{"compound": "wurtzite Al0.67Sc0.33N(0001) thin-film capacitor with its top and bottom Mo(110) electrodes shorted together", "system": "8 cation planes thick, ordered alloy with zigzag chains of the rarer cation, bcc Mo strained to fit the film, abrupt single-domain model, with 1/3 N removed for each outermost cation at its top interface", "method": "r²SCAN+rVV10", "remark": "not checked against measurements; such voltages were far off in lab checks, mostly with the wrong sign", "built-in voltage Vbi (top minus bottom electron barrier, D = 0) [V]": -0.33}
{"compound": "zero-bias MIM junction of FE Hf0.5Zr0.5O2(001) (Pca2_1) with W(110) on both sides", "system": "8 cation planes thick, ordered alloy, bcc W strained to fit the film, abrupt single-domain model, polarization counted from cubic fluorite, with V in place of all the outermost cations and 1/2 O added for each outermost cation at its top interface", "method": "LDA on r²SCAN+rVV10 geometries", "remark": "not checked against measurements; sensitive to spin; such voltages were far off in lab checks, mostly with the wrong sign", "built-in voltage Vbi (top minus bottom electron barrier, D = 0) [V]": 0.43}
{"compound": "slab of Pca2_1 Hf0.5Zr0.5O2(111) in contact on both sides with the (111) surface of short-circuited platinum electrodes", "system": "6 cation planes thick, ordered alloy, fcc Pt strained to fit the film, abrupt single-domain model, polarization counted from cubic fluorite, with Ta in place of all the outermost cations and 1/2 O added for each outermost cation at its top interface", "method": "RPBE on r²SCAN+rVV10 geometries", "remark": "not checked against measurements; an electrode reconstructed; such voltages were far off in lab checks, mostly with the wrong sign", "built-in voltage Vbi (top minus bottom electron barrier, D = 0) [V]": -0.33}
{"compound": "shorted parallel-plate capacitor made of (0001)-oriented WZ AlN and (111)-oriented, titanium-terminated TiN electrodes", "system": "8 cation planes thick, rock-salt TiN strained to fit the film, abrupt single-domain model, with 1/3 N removed for each outermost cation at its top interface", "method": "LDA on r²SCAN+rVV10 geometries", "remark": "not checked against measurements; sensitive to spin; such voltages were far off in lab checks, mostly with the wrong sign", "built-in voltage Vbi (top minus bottom electron barrier, D = 0) [V]": -0.78}
{"compound": "short-circuited TiN(111)/Pca2_1-ZrO2(001)/TiN(111) heterostructure with each electrode terminated by its Ti plane", "system": "8 cation planes thick, rock-salt TiN strained to fit the film, abrupt single-domain model, polarization counted from cubic fluorite, with 1/2 H added for each outermost cation at its top interface", "method": "PBEsol on r²SCAN+rVV10 geometries", "remark": "not checked against measurements; a band edge is near the Fermi level in r2SCAN+rVV10, so carriers may spill into the film; electrons in the film probably pin an interface's barrier; such voltages were far off in lab checks, mostly with the wrong sign", "built-in voltage Vbi (top minus bottom electron barrier, D = 0) [V]": 0.05}
{"compound": "TiN(001)/P4mm-PbZr0.5Ti0.5O3(001)/TiN(001) capacitor under short-circuit boundary conditions", "system": "16 cation planes thick, ending in (Zr,Ti)O2 below and PbO above, ordered alloy, rock-salt TiN strained to fit the film, abrupt single-domain model", "method": "TASK on r²SCAN+rVV10 geometries", "remark": "not checked against measurements; the electrode is strained by up to 5.5%; sensitive to spin; carriers spilled into the film in r2SCAN+rVV10, so barriers and fields reflect a pinned band edge, not the interface; electrons in the film probably pin an interface's barrier; such voltages were far off in lab checks, mostly with the wrong sign", "built-in voltage Vbi (top minus bottom electron barrier, D = 0) [V]": 0.16}
{"compound": "short-circuited RuO2(100)/Pca2_1-Hf0.5Zr0.5O2(001)/RuO2(100) heterostructure with each electrode terminated by its O plane", "system": "8 cation planes thick, ordered alloy, rutile RuO2 strained to fit the film, abrupt single-domain model, polarization counted from cubic fluorite, with 1/2 O removed and 1/2 N added for each outermost cation at its top interface", "method": "r²SCAN+rVV10", "remark": "not checked against measurements; an electrode reconstructed; sensitive to spin; such voltages were far off in lab checks, mostly with the wrong sign", "built-in voltage Vbi (top minus bottom electron barrier, D = 0) [V]": -0.78}
{"compound": "short-circuited TiN(111)/Pca2_1-Hf0.5Zr0.5O2(001)/TiN(111) heterostructure with each electrode terminated by its Ti plane", "system": "8 cation planes thick, ordered alloy, rock-salt TiN strained to fit the film, abrupt single-domain model, polarization counted from cubic fluorite, with La in place of all the outermost cations and 1/2 O removed for each outermost cation at its top interface", "method": "PBEsol on r²SCAN+rVV10 geometries", "remark": "not checked against measurements; sensitive to spin; such voltages were far off in lab checks, mostly with the wrong sign", "built-in voltage Vbi (top minus bottom electron barrier, D = 0) [V]": 0.84}
{"compound": "VN(001)/P4mm-BaTiO3(001)/VN(001) capacitor under short-circuit boundary conditions", "system": "thickness 16 cation planes, terminations TiO2 (bottom) and BaO (top), VN (rock salt) strained to fit the film, ideal abrupt interfaces, single domain", "method": "r²SCAN+rVV10", "remark": "not checked against measurements; carriers spilled into the film in r2SCAN+rVV10, so barriers and fields reflect a pinned band edge, not the interface; such voltages were far off in lab checks, mostly with the wrong sign", "built-in voltage Vbi (top minus bottom electron barrier, D = 0) [V]": -0.11}
{"compound": "zero-bias MIM junction of FE Hf0.5Zr0.5O2(001) (Pca2_1) with Mo(110) on both sides", "system": "8 cation planes thick, ordered alloy, bcc Mo strained to fit the film, abrupt single-domain model, polarization counted from cubic fluorite, with Ti in place of all the outermost cations at its top interface", "method": "LDA on r²SCAN+rVV10 geometries", "remark": "not checked against measurements; such voltages were far off in lab checks, mostly with the wrong sign", "built-in voltage Vbi (top minus bottom electron barrier, D = 0) [V]": 0.08}
{"compound": "shorted parallel-plate capacitor made of (0001)-oriented WZ Al0.67Sc0.33N and (111)-oriented, titanium-terminated TiN electrodes", "system": "8 cation planes thick, ordered alloy with zigzag chains of the rarer cation, rock-salt TiN strained to fit the film, abrupt single-domain model, with Mo in place of the metal of the electrode's first plane at its top interface", "method": "LDA on r²SCAN+rVV10 geometries", "remark": "not checked against measurements; the electrode is strained by up to 5.6%; an electrode reconstructed; such voltages were far off in lab checks, mostly with the wrong sign", "built-in voltage Vbi (top minus bottom electron barrier, D = 0) [V]": 0.07}
{"compound": "zero-bias MIM junction of FE Hf0.5Zr0.5O2(111) (Pca2_1) with Ru(0001) on both sides", "system": "6 cation planes thick, ordered alloy, hcp Ru strained to fit the film, abrupt single-domain model, polarization counted from cubic fluorite, with Pt in place of the metal of the electrode's first plane at its top interface", "method": "RPBE on r²SCAN+rVV10 geometries", "remark": "not checked against measurements; such voltages were far off in lab checks, mostly with the wrong sign", "built-in voltage Vbi (top minus bottom electron barrier, D = 0) [V]": 0.25}